Computed values

crystal  system  method  remark  activation energy (E$_{a}$) relative to the adsorbed reactant state [eV]
dissociation of adsorbed SiHN(CH$_{3}$)$_{2}$ into adsorbed SiN(CH$_{3}$)$_{2}$ and H on Mo(321)  -  optB88-vdW//rev-vdW-DF2  the same calculation in rev-vdW-DF2 missed its lab check  0.09
elementary step BHOC(CH$_{3}$)(CHC(CH$_{3}$)(O))(ads) → acac(ads) + BH(ads) on the Ru(10$\bar{1}$5) surface  acac: acetylacetonate  rev-vdW-DF2  this method missed its lab check  0.61